DFT results

gaseous SiBr(OMe)3, name: bromotrimethoxysilane | binary-encounter-Bethe (BEB) theory on Hartree-Fock orbitals with an ωB97M-V threshold (remark: not checked against measurements) | total ionization cross section at an incident electron energy of 100 eV 18.2 Å² | total ionization cross section at an incident electron energy of 200 eV 14.8 Å² | total ionization cross section at an incident electron energy of 500 eV 8.83 Å² | total ionization cross section at an incident electron energy of 1000 eV 5.39 Å²
gaseous SeOF, name: fluorooxoselenium | binary-encounter-Bethe (BEB) theory on Hartree-Fock orbitals with an ωB97M-V threshold (remark: not checked against measurements) | total ionization cross section at an incident electron energy of 100 eV 5.35 Å² | total ionization cross section at an incident electron energy of 200 eV 4.59 Å² | total ionization cross section at an incident electron energy of 500 eV 2.87 Å² | total ionization cross section at an incident electron energy of 1000 eV 1.79 Å²
gaseous IrO2(OH), name: hydroxodioxoiridium | binary-encounter-Bethe (BEB) theory on Hartree-Fock orbitals with an ωB97M-V threshold (remark: not checked against measurements; its ionization threshold is unsure; Hartree-Fock's electronic state may differ from DFT's) | total ionization cross section at an incident electron energy of 100 eV 8.38 Å² | total ionization cross section at an incident electron energy of 200 eV 7.35 Å² | total ionization cross section at an incident electron energy of 500 eV 4.68 Å² | total ionization cross section at an incident electron energy of 1000 eV 2.93 Å²
gaseous MnCl2, name: manganese dichloride | binary-encounter-Bethe (BEB) theory on Hartree-Fock orbitals with an ωB97M-V threshold (remark: not checked against measurements; its ionization threshold is unsure; Hartree-Fock's electronic state may differ from DFT's) | total ionization cross section at an incident electron energy of 100 eV 9.11 Å² | total ionization cross section at an incident electron energy of 200 eV 7.27 Å² | total ionization cross section at an incident electron energy of 500 eV 4.35 Å² | total ionization cross section at an incident electron energy of 1000 eV 2.67 Å²
gaseous SiBr4, name: silicon tetrabromide | binary-encounter-Bethe (BEB) theory on Hartree-Fock orbitals with an ωB97M-V threshold (remark: not checked against measurements) | total ionization cross section at an incident electron energy of 100 eV 16.6 Å² | total ionization cross section at an incident electron energy of 200 eV 12.4 Å² | total ionization cross section at an incident electron energy of 500 eV 6.95 Å² | total ionization cross section at an incident electron energy of 1000 eV 4.13 Å²
gaseous OBr2, name: oxygen dibromide | binary-encounter-Bethe (BEB) theory on Hartree-Fock orbitals with an ωB97M-V threshold (remark: not checked against measurements) | total ionization cross section at an incident electron energy of 100 eV 8.59 Å² | total ionization cross section at an incident electron energy of 200 eV 6.72 Å² | total ionization cross section at an incident electron energy of 500 eV 3.90 Å² | total ionization cross section at an incident electron energy of 1000 eV 2.35 Å²
gaseous TiCl3I, name: trichloroiodotitanium | binary-encounter-Bethe (BEB) theory on Hartree-Fock orbitals with an ωB97M-V threshold (remark: not checked against measurements; Hartree-Fock's electronic state may differ from DFT's) | total ionization cross section at an incident electron energy of 100 eV 15.8 Å² | total ionization cross section at an incident electron energy of 200 eV 12.2 Å² | total ionization cross section at an incident electron energy of 500 eV 7.00 Å² | total ionization cross section at an incident electron energy of 1000 eV 4.20 Å²
gaseous SiH3(vinyl), name: vinylsilane | binary-encounter-Bethe (BEB) theory on Hartree-Fock orbitals with an ωB97M-V threshold (remark: not checked against measurements) | total ionization cross section at an incident electron energy of 100 eV 8.55 Å² | total ionization cross section at an incident electron energy of 200 eV 6.55 Å² | total ionization cross section at an incident electron energy of 500 eV 3.73 Å² | total ionization cross section at an incident electron energy of 1000 eV 2.24 Å²
gaseous AlCl2(NCO), name: dichloro(isocyanato)aluminium | binary-encounter-Bethe (BEB) theory on Hartree-Fock orbitals with an ωB97M-V threshold (remark: not checked against measurements) | total ionization cross section at an incident electron energy of 100 eV 11.8 Å² | total ionization cross section at an incident electron energy of 200 eV 9.46 Å² | total ionization cross section at an incident electron energy of 500 eV 5.60 Å² | total ionization cross section at an incident electron energy of 1000 eV 3.41 Å²
gaseous ZnCl(O2CH), name: chloro(formato)zinc | binary-encounter-Bethe (BEB) theory on Hartree-Fock orbitals with an ωB97M-V threshold (remark: not checked against measurements) | total ionization cross section at an incident electron energy of 100 eV 9.72 Å² | total ionization cross section at an incident electron energy of 200 eV 8.36 Å² | total ionization cross section at an incident electron energy of 500 eV 5.38 Å² | total ionization cross section at an incident electron energy of 1000 eV 3.42 Å²
gaseous c-C5HF7, name: 1,3,3,4,4,5,5-heptafluorocyclopentene | binary-encounter-Bethe (BEB) theory on Hartree-Fock orbitals with an ωB97M-V threshold (remark: not checked against measurements) | total ionization cross section at an incident electron energy of 100 eV 13.0 Å² | total ionization cross section at an incident electron energy of 200 eV 12.2 Å² | total ionization cross section at an incident electron energy of 500 eV 8.15 Å² | total ionization cross section at an incident electron energy of 1000 eV 5.22 Å²
gaseous MoCl5(NHMe), name: pentachloro(methylamido)molybdenum | binary-encounter-Bethe (BEB) theory on Hartree-Fock orbitals with an ωB97M-V threshold (remark: not checked against measurements; Hartree-Fock's electronic state may differ from DFT's) | total ionization cross section at an incident electron energy of 100 eV 23.0 Å² | total ionization cross section at an incident electron energy of 200 eV 18.2 Å² | total ionization cross section at an incident electron energy of 500 eV 10.6 Å² | total ionization cross section at an incident electron energy of 1000 eV 6.41 Å²